[DFT (r2SCAN)] CoHfNiSi2 (space group I-4m2), biaxial ε∥ = -0.8%, (001) plane: a-axis length = 3.659 Å, unit-cell parameter c = 9.746 Å, density ρ = 8.968 g/cm3, mean nearest-neighbour distance = 2.355 Å, shortest Si–neighbor distance in the first coordination shell = 2.237 Å, longest Si bond length in the first coordination shell = 2.300 Å
[DFT (r2SCAN)] Ge2HfN8Si3 (space group C2), biaxial ε∥ = -2%, (001) plane: a-axis length = 9.359 Å, lattice parameter b = 6.504 Å, unit-cell parameter c = 6.488 Å, density ρ = 5.836 g/cm3, mean nearest-neighbour distance = 1.753 Å, shortest Si–neighbor distance in the first coordination shell = 1.691 Å